Computed values

[r²SCAN] an extra Ca atom in amorphous Si2N2O, charge +2, mean over cells' lowest sites (remark: this method missed its lab check; a learned potential made the glass; the guest binds to a flaw of the glass in some cells): d_min(Ca–X), X = any neighbouring atom = 2.27 Å
[r²SCAN] Si (space group Fd-3m), interstitial Ca at the Frank partial of interstitial type, Burgers vector 1/3⟨111⟩, line along ⟨110⟩, fault plane (111), core structure: 5/7 ring, with every atom fourfold, one defect per 15.4 Å of line: dNN(Ca) at the dislocation core, q = +2 = 2.86 Å, Löwdin Q(Ca), core site, charge state +2 = 1.75 e, distance of the lowest-energy site from the dislocation core centre, charge state +2 = 2.5 Å, excess Voronoi cell volume in the defect-free core at its preferred segregation site (charge state +2) = 3.8 %